DFT results

| Crystal | Space group | Theory | CIELAB lightness L* | CIE 1976 a* coordinate | CIE b* | CIELAB chroma C* |
|---|---|---|---|---|---|---|
| Tc3Ru | P63/mmc | r²SCAN | 83 | 1 | -5 | 5 |
| scandium zirconium phosphide (Sc4ZrP5) | Immm | r²SCAN | 70 | -2 | 0.00 | 2 |
| ordered Pd2Sb0.5As0.5 | Cmc2_1 | r²SCAN | 80 | 1 | 2 | 2 |
| barium rhodium platinum boride (Ba3Rh6PtB2) | R-3m | r²SCAN | 74 | 2 | 4 | 5 |
| lanthanum copper zinc arsenide (La3Cu2Zn2As4) | P-3m1 | r²SCAN | 69 | 1 | 0.00 | 1 |
| Y-Zr-Au compound YZrAu2 | Amm2 | r²SCAN | 78 | -4 | 9 | 10 |
| W-Mo compound W4Mo3 | C2/m | r²SCAN | 80 | 0.00 | 2 | 2 |
| SrCaAu2Ge2 | P-3m1 | r²SCAN | 75 | 4 | -3 | 5 |
| Cu-Ti-Al compound Cu2TiAl | P6_3/mmc | r²SCAN | 77 | -2 | 4 | 4 |
| Li-Cd-Sn compound Li2CdSn | Fm-3m | r²SCAN | 90 | -1 | 0.00 | 1 |
| Mg-Ni-Cu compound Mg4NiCu2 | R-3m | r²SCAN | 85 | 1 | 0.00 | 1 |
| Ti-Nb-Sn compound TiNb2Sn | P4_2/mmc | r²SCAN | 79 | 2 | 2 | 3 |
| lanthanum ruthenium palladium bromide (La6Ru2PdBr3) | C2/m | r2SCAN+rVV10 | 67 | 5 | -3 | 6 |
| ordered Ba1.5Ca1.5Ag2 | Amm2 | r²SCAN | 80 | 3 | 8 | 8 |
| Sr-Pd-Pt compound Sr2PdPt | Fm-3m | r²SCAN | 81 | 0.00 | 8 | 8 |
| strontium magnesium gold arsenide (Sr2MgAu3As4) | P-4m2 | r²SCAN | 68 | 2 | 0.00 | 2 |